DFT results

Ti4O2PSe (P-6m2), on the lattice of Ti4C2PSe
functional: r2SCAN meta-GGA
calculated bandgap energy: 0.00 eV

orthorhombic K2Pd3Se4 (#69)
functional: rMS-RPBEl
calculated bandgap energy: 1.09 eV

InSnF5 (Immm)
functional: AM05
calculated bandgap energy: 1.52 eV

orthorhombic Ga3AlP4 (#38), constrained to the Ga3AlAs4 lattice
functional: HSE06 hybrid DFT
calculated bandgap energy: 1.95 eV